DFT results

orthorhombic MnNi2 intermetallic [Cmmm] was studied in r2SCAN meta-GGA (remark: the magnetic order is undecided), where its largest atomic magnetic moment equals 3.55 μB, its μ0M equals 1.65 T, its magnitude of the spin polarisation of the Fermi-level density of states equals 47 % and its lowest energy among non-FM spin configurations, referenced to FM equals 3 meV per magnetic atom.
orthorhombic niobium cobalt boride (NbCo2B) [Pnma] was studied in r2SCAN meta-GGA (remark: the magnetic order is undecided), where its largest atomic magnetic moment equals 0.57 μB, its μ0M equals 0.00 T, its magnitude of the spin polarisation of the Fermi-level density of states equals 0.00 % and its lowest energy among non-FM spin configurations, referenced to FM equals -3 meV per magnetic atom.